r²SCAN+rVV10 run on Pb6SeS2Br6 [C2/m] finished: D_calc = 6.504 g/cc, average nearest-neighbour interatomic distance = 3.018 angstrom, length of lattice vector a = 7.471 angstrom, b-axis lattice constant = 12.94 angstrom, c = 10.16 angstrom, β (conventional cell) = 104.2 degrees
r²SCAN run on MgSnF6 [P4/mmm] finished: volume per atom = 16.0 Å³/atom
r²SCAN run on RuRhCr2P4 [Pm] (remark: not the ground state; doubtful: it relaxed to a cell whose proportions differ from the given one's by over 8%) finished: calculated band gap = 0.00 eV
TASK run on ordered MoS0.6Se1.4 [Cm], neutral molybdenum monovacancy (site 5 of 5), 45 atoms per supercell (remark: doubtful: the moment doesn't fit the electron count, so bands are partly filled on this k-mesh) finished: total magnetic moment per cell = 0.997 μB, largest local spin magnetic moment μ_spin = 0.183 μB
HSE run on NaNiO2 [P21/c], (010) surface, 6.0 Å film finished: net magnetization = 0.25 Bohr magnetons per atom
GGA-PBEsol run on C11b Ti2Pd, gold incorporated on the titanium sublattice, 1 out of 18 finished: DOS within ~0.4 eV of E_F = 0.919 states/eV per atom
LDA run on AgInS2 [R3m], neutral S vacancy (6-fold site), 28-atom cell, from the pure elements (remark: doubtful: it includes the strain energy of another functional's geometry) finished: formation energy E_f = 2.05 eV
GGA-PBEsol run on ordered ScRh2In0.5Al0.5 [P4/mmm] finished: DOS within ~0.4 eV of E_F = 0.283 states/eV per atom
r²SCAN+D3(BJ) run on GaS2 [P-1], sheet, 1 layer finished: electron affinity χ = 3.64 eV
EAM (force field) run on NiCuAl3 [R3m], (11-20) surface, 5.5 Å film finished: E_surf = 1.34 J m-2
EAM (force field) run on NiAl2 (100) surface [I4/mmm], 6.0 Å thick finished: E_surf = 1.37 J m-2
M06-SX run on Ba2BiTaO6 [R-3], rubidium incorporated on the barium sublattice, 1 out of 6 (remark: doubtful) finished: total magnetic moment per cell = 1 μB
GGA-PBEsol run on TaMo8 [I4/mmm] (remark: without LO-TO splitting) finished: highest-frequency Γ mode without LO–TO splitting = 275 cm⁻¹
rev-vdW-DF2 run on Ba2AgZn4Ge3 [P-4m2], neutral zinc monovacancy (site 2 of 3), 40 atoms per supercell finished: DOS within ~0.4 eV of E_F = 0.363 states/eV per atom
r²SCAN run on Sc4ZnN3 [P6_3/mmc] finished: DOS within ~0.4 eV of E_F = 0.363 states/eV per atom
GGA-PBEsol run on YAuAgIn [Imm2] finished: K_0 = 99 GPa
MEAM (force field) run on FeCo4 (0001) surface [R-3m], 12.0 Å thick finished: E_surf = 2.06 J m-2
EV93 run on In4AlP2Sb3 [Cm], (010) surface, 4.4 Å film finished: IP = 4.79 eV
r²SCAN+D3(BJ) run on CaF2 [P-62m], neutral calcium monovacancy (site 2 of 2), 27-atom host supercell, F-rich regime (remark: doubtful: the cells may differ in a second way, such as a distortion that only some of them made, so their differences needn't come from the stated change) finished: formation energy E_f = 1.23 eV
GGA-PBEsol run on Cs4Fe2O5 [C2/c], Mg substituting for Fe, 1 in 8 (remark: not the ground state) finished: calculated energy of the lowest unoccupied state relative to the highest occupied state = 0.193 eV
r²SCAN run on B5N2P2As [I-4m2], zinc incorporated on the boron sublattice (next to 2 N), 1 out of 25 finished: length of lattice vector a = 3.014 angstrom, c = 21.59 angstrom, mean dopant–neighbour distance over the 2 closest atoms = 2.006 angstrom, change in average atomic volume = 1.747 %
LDA run on Sc2InN3 [P2/m], Hg substituting for In, 1 in 4 finished: total magnetic moment per cell = 0.966 μB, largest local spin magnetic moment μ_spin = 0.195 μB
HSE run on In5As2Sb3 [C2/m], neutral In vacancy (next to 3 As and 3 Sb), 30-atom cell finished: DOS within ~0.4 eV of E_F = 0.363 states/eV per atom
HSE03 run on ordered Ba0.5Sr0.5Te (11-20) surface [R-3m], 9.6 Å thick (remark: doubtful: it includes the strain energy of another functional's geometry) finished: E_surf = 0.54 J m-2